Computed values

DFT-PBEsol run on La₄ZnAl₂(101̄1) surface (R3̄m), film thickness 8.9 Å finished: density of states within about 0.2 eV of the Fermi energy = 0.923 states/eV per atom
HSEsol run on UTcC₂ (Pnma) finished: density of states within about 0.4 eV of the Fermi energy = 0.718 states/eV per atom